Simulation summary

According to r2SCAN meta-GGA, the (001) surface plane of Ta₈Au (I4/mmm) (t_film = 6.8 Å) has a work function of 4.06 eV. According to DFT (PBEsol), a (100) film of CaFe2SiP (about 8 Å thick) has a net spin moment of 0.31 μB per atom. At the BEEF-vdW level, the (100) surface plane of NbNi₈ (I4/mmm) (t_film = 15.0 Å) (remark: doubtful: it includes the strain energy of another functional's geometry) shows a surface energy per unit area of 2.37 J m⁻². At the HSE06 hybrid DFT level, Ti₂MnSe₆ (C2/m) shows a DOS near EF (about ±0.4 eV) of 0.161 states/eV per atom, a spin polarization near EF of 65.81 % and a maximum local spin moment of 3.674 μ_B. At the HISS level, a (001) thin film of Y₂O₃ (yttria) (slab thickness of about 13 Å) shows a theoretical bandgap energy of 3.95 eV. According to EV93, lead substituting for indium (Pb_In) (4-fold site) in Sr₂Zn₄In₃Ge (C222) (substituted fraction x = 1/9) has a DOS near EF (about ±0.4 eV) of 0.370 states/eV per atom. According to TASK, the (001) surface plane of Pt₄Ag (C2/m) (t_film = 12.0 Å) has a work function of 5.49 eV. According to DFT-LDA, sulfur substituting for chlorine (S_Cl) in Cs₂SeF₄Cl₂ (I4/m) (substituted fraction x = 1/8) has a M_tot per cell of 1 μ_B and a maximum local spin moment of 0.327 μ_B. At the SOGGA level, MoCo₃ (I4/mmm) shows a DOS near EF (about ±0.4 eV) of 1.157 states/eV per atom, a spin polarization near EF of -19.49 % and a maximum local spin moment of 1.027 μ_B. According to r2SCAN+D3(BJ), Ta₆S₁₁Br (P31m) (intermediate defect pair) (remark: doubtful: the cells may differ in a second way, such as a distortion that only some of them made, so their differences needn't come from the stated change) has a defect pairing energy (negative when pairing is favourable) of -0.272 eV. According to DFT (PBEsol), erbium substituting for vanadium (Er_V) in scheelite-type lutetium orthovanadate (substituted fraction x = 1/8) has a length of lattice vector a of 5.012 angstrom, a cell parameter along the c axis of 10.90 angstrom, a mean distance between the dopant and its 4 nearest neighbours of 2.034 angstrom and a relative change in volume per atom of 1.966 %. According to DFT-LDA, Co₂AsTe₂ (P6₃/mmc) (remark: doubtful: it includes the strain energy of another functional's geometry) has a ΔHf of -0.19 eV per atom. According to rVV10, an isolated sheet of SbSe₂ (C2/m) (2 ML) has a cleavage energy of 0.50 J m⁻². According to HSE06 hybrid DFT, the (010) surface plane of Ti₂WCu₄Al (P2₁/m) (t_film = 5.0 Å) has a theoretical bandgap energy of 0.00 eV. According to r2SCAN meta-GGA, lithium substituting for cadmium (Li_Cd) in Rb₂SrCdAs₂ (P-4m2) (substituted fraction x = 1/4) has a length of lattice vector a of 4.996 angstrom, a cell parameter along the c axis of 8.166 angstrom, a mean distance between the dopant and its 4 nearest neighbours of 3.048 angstrom and a relative change in volume per atom of 0.945 %. According to DFT (PBEsol), a neutral Cr vacancy (site 2 of 3) in Cr3NbTi2N6 (P3m1) (48-atom cell) has a DOS near EF (about ±0.4 eV) of 0.531 states/eV per atom, a spin polarization near EF of 24.32 %, a M_tot per cell of 23.96 μ_B and a maximum local spin moment of 2.091 μ_B.